First-principles data

Formula, System, Functional, Remark, "Core-level C 1s binding-energy shift (relative to C bonded to 3 H and C in gaseous Mg(EtCp)2, a mean over 2 such atoms) [eV]", "Initial-state part of the C 1s shift (relative to C bonded to 3 H and C in gaseous Mg(EtCp)2, a mean over 2 such atoms) [eV]", "Final-state (screening) part of the C 1s shift (relative to C bonded to 3 H and C in gaseous Mg(EtCp)2, a mean over 2 such atoms) [eV]"
α-cristobalite SiO2(101) with 4.9 single silanols per nm², "C atom (bonded to 3 H and C; one of 2 alike) of intact adsorbed Mg(EtCp)2, coverage 0.61 per nm²", r2SCAN ΔSCF on r2SCAN+rVV10 geometries, not checked against measurements, -0.83, -0.26, -0.57